{"compound": "LuBa2PO6", "space_group": "Fm-3m", "method": "HSE06", "calculated smallest direct gap [eV]": 6.354}